DFT results

Calculations on V_Ga⁰ (site 1 of 4) in As₆Ga₅In₃P₂ in C2 (32-atom cell, chemical potentials of the pure elements) with PET-OMat-S (machine-learned potential) yield a formation enthalpy of 3.16 eV. With optB86b-vdW, we obtain for Nᵢ⁰ in CaP₄Ru₆ in P6̄m2 (33-atom cell, chemical potentials of the pure elements) (remark: doubtful: it includes the strain energy of another functional's geometry) a formation enthalpy of 1.50 eV. Calculations on a neutral Cu-on-Ag antisite in AuAgCuIn in P3m1 (36-atom cell, from the pure elements) with r2SCAN (remark: doubtful: the cells may differ in a second way, such as a distortion that only some of them made, so their differences needn't come from the stated change) yield a formation enthalpy of 0.27 eV. With SevenNet-l3i5 (machine-learned potential), we obtain for Fᵢ⁰ in O₄SiSn in Cmmm (24-atom cell, chemical potentials of the pure elements) a formation enthalpy of 0.98 eV. With r2SCAN+D3(BJ)-ATM, we obtain for V_Se⁰ (site 3 of 5) in Al₄Ga₄Se₅Te₃ in P3m1 (48-atom cell, chemical potentials of the pure elements) a formation enthalpy of 4.15 eV. Calculations on V_Te⁰ (4-fold site) in CuScSrTe₃ in P2₁/m (24-atom cell, chemical potentials of the pure elements) with SevenNet-0 (machine-learned potential) yield a formation enthalpy of 2.14 eV. Calculations on Wᵢ⁰ in STe₇W₄ in Pm (24-atom cell, chemical potentials of the pure elements) with r2SCAN+rVV10+SOC (remark: doubtful: it includes the strain energy of another functional's geometry) yield a formation enthalpy of 3.79 eV. Calculations on a neutral In-on-Al antisite (next to 4 As) in In4Al4P3As5 in Cm (32-atom cell, from the pure elements) with vdW-DF3-opt2 (remark: doubtful: it includes the strain energy of another functional's geometry) yield a formation enthalpy of 0.87 eV. With HSE06, we obtain for V_Sr⁰ in InPd₂Sr in P6₃/mmc (32-atom cell, chemical potentials of the pure elements) (remark: doubtful: it includes the strain energy of another functional's geometry) a formation enthalpy of 3.41 eV. With PET-OMat-S (machine-learned potential), we obtain for Nᵢ⁰ in TaW₂ in I4/mmm (27-atom supercell, W-rich conditions) a formation enthalpy of -0.88 eV. Calculations on V_Li⁰ (12-fold site) in BrLi₁₀N₃ in P6̄m2 (28-atom cell, chemical potentials of the pure elements) with PBEsol yield a formation enthalpy of 2.79 eV. With HSE06, we obtain for a neutral P vacancy in Ba2AlSiP in P-1 (30-atom cell, from the pure elements) (remark: doubtful: it includes the strain energy of another functional's geometry) a formation enthalpy of 2.24 eV. With r2SCAN, we obtain for V_Zn⁰ (site 2 of 2) in MgO₂Zn in Cmmm (24-atom cell, chemical potentials of the pure elements) a formation enthalpy of 4.69 eV. Calculations on V_P⁰ (site 3 of 4) in Al₃In₃P₄Sb₂ in P1 (48-atom cell, chemical potentials of the pure elements) with PBEsol (remark: doubtful) yield a formation enthalpy of 2.68 eV. With r2SCAN+SOC, we obtain for a neutral Ru-on-Ga antisite (11-fold site) in HfRuGa5 in P4/mmm (28-atom cell, from the pure elements) a formation enthalpy of 0.55 eV. With r2SCAN+rVV10, we obtain for a neutral Ta vacancy in TaAgS2 in P63/mmc (32-atom cell, from the pure elements) a formation enthalpy of 4.76 eV.